Pb4O3Br2 (space group Pbam) / HSE06+D3 / V/N: 23.7 Å³/atom